r2SCAN meta-GGA gives SiC (carborundum) (I212121) (at 15 GPa) a distance from carbon to the furthest atom in its first coordination sphere of 1.586 angstrom and a volume change of -6.724 %.
r2SCAN meta-GGA gives VW2CN2 (C2) (at 10 GPa) a distance from carbon to the furthest atom in its first coordination sphere of 2.152 angstrom and a volume change of -2.427 %.
r2SCAN meta-GGA predicts that Nb6C2ON3 (Cm) (-1.2% biaxial strain in the (001) plane) has a distance from carbon to the furthest atom in its first coordination sphere of 2.185 angstrom and a strain along the (001) plane normal of 0.883 %.
r2SCAN meta-GGA predicts that ZrTa2C (Cmmm) (+2% biaxial strain in the (001) plane) has a distance from carbon to the furthest atom in its first coordination sphere of 2.466 angstrom and a strain along the (001) plane normal of -0.883 %.